DFT results

P_Ru at the Σ5 (310)[001] STGB of CsCl-type RuAl, substituting for Ru on the boundary plane, one solute atom per 0.84 nm²
functional: r2SCAN meta-GGA
remark: not checked against measurements; the solute relaxes over 1 Å off that site
E_seg relative to a substitutional site in bulk RuAl (negative if bound): -0.86 eV

gas-phase reaction BMe2(CH2SiMe3) → BMe2 + CH2SiMe3
functional: a collision-limit estimate on ωB97M-V//PBE0-D3(BJ)
remark: not checked against measurements
common logarithm of an upper bound on the high-pressure-limit rate constant in s⁻¹ at 200 °C: -28.9
common logarithm of an upper bound on the high-pressure-limit rate constant in s⁻¹ at 300 °C: -20.2
common logarithm of an upper bound on the high-pressure-limit rate constant in s⁻¹ at 400 °C: -14.1

Gd-doped wurtzite GaN with Gd on 16.7% of cation sites, (0001) film at -3% biaxial strain, one quasi-random Ga40Gd8N48 cell, single domain
functional: DFT (PBEsol)
remark: the same calculation in r2SCAN+rVV10 missed its lab check
piezoelectric charge constant d33,f of a clamped film, perpendicular to the film plane: 1.59 pm/V

the aqueous reaction CH3C(O)OOH + GeH(GeH3)3 → CH3COOH + GeH(GeH3)2(OGeH3), undissociated molecules at 1 mol/L in pure water, no explicit solvent
functional: DLPNO-CCSD(T)/CBS//B3LYP-D4 plus ωB97M-V/SMD solvation
remark: checked against only a few measurements
Gibbs free energy of reaction at 25 °C: -341.5 kJ mol⁻¹

low-density a-InGaZnO₄ (ρ = 5.53 g/cm³), In atom (bonded to 5 O; 3.01 Å from the defect) at interstitial H (charge -1; as a hydroxyl; nearest metals In at 2.5 Å, In at 2.7 Å, Ga at 2.9 Å, In at 3.0 Å and Ga at 3.0 Å)
functional: r2SCAN meta-GGA
remark: not checked against measurements; a learned potential made the glass; it may ionize in a larger cell; metals trap two of the electrons, and in HSE06 such forms are almost never as stable as charge +1; without the cell's charged background, about 0.2 eV higher per unit of positive charge; with the core hole its sign may differ
initial-state ΔBE(In 1s) vs. the In mean in the defect-free film: 0.01 eV
initial-state In 1s core-level binding energy shift relative to the same atom in the defect-free structure: 0.00 eV

hydroxylated α-Al₂O₃(0001) termination with 15.3 μ-OH/nm², Br atom (in Br3Hf; bonded to Hf; accepting an H bond from O; Br-Hf 2.61 Å) of the adsorbed product of the step O-H* + HfBr4 → O-HfBr3* + HBr, coverage 0.73 per nm²
functional: PBEsol ΔSCF on r2SCAN+rVV10 geometries
remark: its lab check passed, but had no case like this; the product may have lower forms
Br 3d5/2 binding energy (referenced to the vacuum level of the adsorbate-free surface, calibrated to one measured line): 72.75 eV

the reaction CH4* → CH3* + H* on Al-terminated θ-CuAl2(001) precovered with 4.1 CH3 per nm², 1.46 nm² cell
functional: r2SCAN+rVV10//rev-vdW-DF2
remark: not checked against measurements; the surface itself rearranges
reaction energy at infinite separation of the adsorbed species: 0.12 eV

ferroelectric orthorhombic (Pca2_1) Hf₀.₇₅Zr₀.₂₅O₂ with 6.25% uncompensated oxygen vacancies (per O site), stress-free, one quasi-random Hf24Zr8O60 cell, single domain, axis 1 the long one and 3 along the polarization as counted from fluorite
functional: HSE06 hybrid DFT
remark: not checked against measurements
elastic modulus C11: 366 GPa
elastic modulus C22: 391 GPa
elastic modulus C33: 363 GPa
elastic modulus C23: 123 GPa
elastic modulus C13: 106 GPa
elastic modulus C12: 142 GPa

the gas-phase dissociation AsH2(NMe2)⁺ → AsH2⁺ + NMe2
functional: ωB97M-V//ωB97X-D3(BJ)
remark: not checked against measurements
D(0 K): 3.80 eV

reaction tmm* → CH2C(CH)CH2* + H* on Ru(10-15), tmm: trimethylenemethane
functional: RPBE//rev-vdW-DF2
remark: not checked against measurements
reaction energy at infinite separation of the adsorbed species: -0.06 eV

a free-standing (100) film of 6 cation layers cut from non-polar orthorhombic (Pbcn) ZrO2, indexed on a 5.0 × 5.6 × 5.2 Å cell, with 2 H2O taken up on each face per 29 Å² cell
functional: r2SCAN+rVV10
remark: the same calculation in HSE06 missed its lab check; the Pbcn crystal isn't quite a minimum; sensitive to the arrangement of H; the k-mesh can miss a band edge
IP (bulk VBM, average of both sides): 6.24 eV

cobalt disilicide [Fm3̄m, cubic], randomly distributed Si_Co substitutional defects, 12.1 per 100 lattice sites, or 36% of the Co sites
functional: DFT (PBEsol)
remark: a cell changed shape, which a film might not allow
crystallographic density D_x: 4.18 g/cm³
relative volume difference from the pristine crystal with the same number of sites (uncertain by 0.5 percentage points or more): 10.0 %

one Au atom on free-standing monolayer h-BN with a single B vacancy, at 6% biaxial tension, where it lands, in a periodic sheet of 71 atoms
functional: HSE06+rVV10 on r2SCAN+rVV10 geometries
absolute HOMO level on the vacuum scale, atom side: -6.43 eV
lowest unoccupied level relative to vacuum on the atom side: -4.05 eV

free pair of neutral rubidium and barium atoms, lowest electronic state found, positive if the Ba end is positive
functional: scalar-relativistic r2SCAN
dipole moment at R = 2.4 Å: -1.50 D
dipole moment at R = 2.6 Å: -1.77 D
dipole moment at R = 2.8 Å: -2.12 D
dipole moment at R = 3 Å: -2.46 D
dipole moment at R = 3.25 Å: -2.89 D
dipole moment at R = 3.5 Å: -3.29 D

gas-phase DEA reaction GeOCl₂ + e⁻ → GeOCl + Cl⁻
functional: PBE0-D3(BJ)//ωB97X-D3(BJ)
remark: not checked against measurements
0 K thermochemical limit for the reaction: -0.25 eV

rock-salt MgO with 4 Be for Mg in 16 formula units, one quasi-random cell, (111) film clamped to the lattice of NbN, space group P1
functional: DFT (PBEsol)
remark: not checked against measurements; the rock-salt cell is probably only metastable; the rock-salt cell is far from its ideal form; for one orientation of the dopants
calculated band gap: 3.52 eV